DFT results

DFT-LDA run on rhombohedral Bi₂InTe₄ in R3̄m, neutral Bi self-interstitial (Biᵢ), 28-atom cell, from the pure elements (remark: doubtful: it includes the strain energy of another functional's geometry) finished: defect formation enthalpy ΔH_f = 0.55 eV
AM05 run on KAgO2 in Pmmm, neutral K vacancy, 32-atom cell, from the pure elements (remark: doubtful: it includes the strain energy of another functional's geometry) finished: defect formation enthalpy ΔH_f = 3.01 eV
DFT (r2SCAN) run on In3AlAs4 in R3m, neutral As vacancy (site 6 of 8), 48-atom cell, from the pure elements (remark: doubtful) finished: defect formation enthalpy ΔH_f = 2.73 eV
r2SCAN+D4 run on tetragonal GaZn₂Ag₉ in P4/mmm, neutral Zn vacancy (V_Zn), 24-atom cell, from the pure elements finished: defect formation enthalpy ΔH_f = 0.74 eV